MoW$_2$NbC$_4$ [Pmm2], on the lattice of CrW2NbC4 | DFT (PBEsol) | calculated E$_g$: 0.00 eV